Calculated properties

Compound  Space group  Functional  Result
Ga2Al3PSb4  R3m  r²SCAN+D4  volume 27.0 Å³/atom
PtRuMoTi  Ama2, orthorhombic  SevenNet-0 (machine-learned potential)  volume 15.4 Å³/atom
Ge₃Si₄  R3̄m, rhombohedral  HSE  theoretical band gap 1.08 eV
LaMg6Al2  P4/mmm  AM05  density of states within about 0.2 eV of the Fermi level 0.399 states/eV per atom